## single Br atom on free-standing graphene, divacancy with 4 rim C → O substitutions
HSE06-D3(BJ) on r²SCAN+rVV10 geometries results
remark: r2SCAN+rVV10 missed the one such barrier measured; bonds of the sheet break open; the atom probably desorbs more easily than it passes; partly strain, at r2SCAN+rVV10's lattice constant
energy barrier for passing through the sheet from the landing site: 3.21 eV

## In single atom on free-standing 1L 1H-MoS2 with an opposite-face S divacancy at minimum separation, at 2% biaxial tensile strain
rev-vdW-DF2 on r²SCAN+rVV10 geometries results
remark: not checked against measurements
energy barrier for passing through the monolayer from the landing site: 2.95 eV